Simulation summary

Compound, Space group, Functional, avg. NN distance at the Ga site (4 neighbors) [Å]
Ga7P4As3, Cm, GGA-PBEsol, 2.395
ordered GaP0.5As0.5, C2, GGA-PBE, 2.435
ordered Ga0.25Al0.75N, Cm, GGA-PBE, 1.958